First-principles data

## rhombohedral Sb2SSe2 (space group R3m), 2D slab, 1 layer
r2SCAN+D3(BJ) results
hole mass (harmonic mean over directions): 0.677 m_e

## tetragonal Cs2CaH4 (space group I4/mmm)
HSE06 results
hole mass (harmonic mean over directions): 1.095 m_e

## monoclinic RbGeF2Cl (space group P21/m)
HISS results
remark: doubtful
hole mass (harmonic mean over directions): 1.113 m_e

## monoclinic Te2SeSO8 (space group Cm)
MS2 results
hole mass (harmonic mean over directions): 3.502 m_e

## orthorhombic Sb2OS2 (space group Cmc21)
TASK results
hole mass (harmonic mean over directions): 0.532 m_e

## tetragonal Rb2NbO3F (space group I4mm)
LDA results
hole mass (harmonic mean over directions): 1.614 m_e

## rhombohedral ordered Ga0.8Al0.2P (space group R3m)
PBEsol results
hole mass (harmonic mean over directions): 0.231 m_e
shear modulus (Hill average): 51.66 GPa
Young's modulus (Hill average): 129.0 GPa
elastic constant C11: 163.6 GPa
elastic constant C12: 51.47 GPa

## orthorhombic ordered GeS0.5Te0.5 (space group Pmc21)
r2SCAN+rVV10 results
hole mass (harmonic mean over directions): 1.320 m_e